Calculated properties

K6Fe2O5 [Cm] (+0.8% uniaxial strain along [001]) was studied in DFT-r2SCAN, where its maximum atom-resolved spin moment equals 3.451 μ_B, its strain energy E_s equals 0.107 meV atom⁻¹ and its σ_uniaxial (tensile > 0) equals 0.238 GPa.
monoclinic Po3AsP [P2/c] ((100) biaxial strain, ε = +2.25%) was studied in rev-vdW-DF2, where its average volume per atom equals 30.1 Å³ per atom.
Within DFT-r2SCAN, orthorhombic In5As3S3 [Pmm2] is found to have a hole conductivity effective mass (directional harmonic mean) of 0.195 m0.
Within r²SCAN+rVV10, monoclinic Mo5Ru3Ni2 [Cm] (pressure: 10 GPa) is found to have a calculated band-gap energy of 0.00 eV.
UCuSb [P63/mmc] was studied in MACE-MPA-0 (machine-learned potential), where its average volume per atom equals 19.9 Å³ per atom.
tetragonal Ta2Co2Al [P4/mbm] ((001) biaxial strain, ε = -1.5%) was studied in DFT-r2SCAN (remark: doubtful), where its strain energy E_s equals 5.364 meV atom⁻¹.
GeSi7 [R-3m] (+0.8% biaxial strain in the (0001) plane) was studied in vdW-DF3-opt2, where its average volume per atom equals 22.5 Å³ per atom.
tetragonal lithium orthoniobate (Li3NbO4) [I4/mmm] was studied in GW (G₀W₀@r²SCAN), where its calculated minimum vertical band gap equals 2.865 eV.